- orthorhombic Si2N2O (disilicon dinitride oxide) [Cmc2_1], (010)-oriented surface, thickness t = 5.5 Å: HSE06 conduction band minimum below the vacuum level 3.2 eV
- trigonal Pt2Al3(10-10) surface [P-3m1], thickness t = 10.9 Å: vdW-DF-cx work function φ 4.6 eV
- triclinic TlInAl2Br8 [P-1], freestanding sheet, 2L: LDA conduction band minimum below the vacuum level 4.2 eV
- cubic NiMg [Pm-3m], point defect Ag_Ni, sublattice concentration 1/16: r²SCAN+rVV10 mean density of states in a window of roughly ±0.4 eV centred on EF 0.467 states/eV per atom
- monoclinic Nb4C4N [Cm]: PET-OMat-S (machine-learned potential) V/N 12 Å^3/atom
- tetragonal MgCuAs [P4/nmm]: rev-vdW-DF2 mean density of states in a window of roughly ±0.2 eV centred on EF 0.061 states/eV per atom
- L12 ScAl3 [Pm-3m], (111) surface, 7.1 Å film: WC mean density of states in a window of roughly ±0.2 eV centred on EF 0.569 states/eV per atom
- rhombohedral Y2O3 (yttrium oxide) [R-3c]: r2SCAN (remark: doubtful: it includes the strain energy of another functional's geometry) enthalpy of formation -3.9 eV/atom [experiment: Y2O3 (cubic, Ia-3): formation enthalpy = -1905 kJ/mol (298 K)]
- cubic Rb4MoS4 [P-43m]: PBE net magnetic moment μ 0.2 Bohr magnetons per atom
- rhombohedral Nb3Br8 (triniobium octabromide) [R-3m], freestanding sheet, layer number N = 1: PBE+D3(BJ) average nearest-neighbor distance 2.625 angstrom, thickness between the outermost atoms 3.746 angstrom, cell length a 7.061 angstrom
- hexagonal NaBeAs [P6_3/mmc], point defect B_Be, sublattice concentration 1/8: PBEsol (remark: doubtful: it includes the strain energy of another functional's geometry) substitutional energy 1.9 eV
- hexagonal Be3LaYAs4 [P-6m2]: WC C33 114.3 GPa, C44 25.80 GPa